{"formula": "interstitial C at the coincidence interface of NiAl(110) with N-terminated wurtzite AlN(000-1)", "case": "one solute atom per 0.93 nm², matched at 8:11 surface cells, rotated by 12.4°, AlN strained by 3.7% and -2.7%", "xc": "DFT (r2SCAN)", "remark": "not checked against measurements; an idealized interface, with no sites tried inside the AlN; the conductor would break within itself first", "energy to move a solute from an interstitial site in bulk NiAl to the NiAl fracture surface (negative if bound) [eV]": -1.90}